DFT results

| Formula | Space group | Method | Volume [Å³ per atom] |
|---|---|---|---|
| Mg2CdZnO4 | I-42m | PBEsol | 12.8 |
| tetragonal PtTa2 | P4/nmm, tetragonal | PBEsol | 16.8 |